First-principles data

[r2SCAN on HSE06 geometries] monoclinic ZrO2 in P21/c, complex of a vacancy on the oxygen sublattice and a titanium dopant on a zirconium site, charge 0, spin 1, on the O site with 3 Zr at a mean 2.09 Å, about C1 symmetry, nucleus: Zr with 6 O at 2.04 to 2.16 Å, 4.14 Å from the atom with the most spin (remark: hardly checked against measurements for such a metal; the isotropic part lacks core polarization; in a test radical the isotropic part was over 25% off the all-electron value): axial hyperfine parameter b of ⁹¹Zr (defined by A∥ = a + 2b) = -3.60 MHz